According to DFT (r2SCAN), CaPd₃P in #129 has a width of the photon-energy interval showing hyperbolic behaviour of 0.00 eV, a CIELAB chroma C*_ab of 3, a CIELAB lightness of 77, an a* of -3, a b* value of 1 and a smallest principal plasma frequency ħω_p of 3.35 eV.
According to DFT (r2SCAN), Zr₃W₂NiSi₃ in #38 has a mass per unit volume of 8.95 g/cm³, an energy above the convex hull of competing phases of 56 meV atom⁻¹, a cohesive energy of 6.45 eV/atom and a D(E_F) of 0.33 per eV per atom.